r2SCAN+SOC predicts that a neutral native sulfur interstitial (S_i) in S8TaZr3 (R-3m) (supercell size: 24 atoms) has a density of states within about 0.4 eV of the Fermi energy of 0.326 states/eV per atom.
PET-OMat-S (machine-learned potential) gives Mn substituting for Co in L12 TaCo3 (Pm-3m) (1 in 24) a ΔE_sub of 0.42 eV.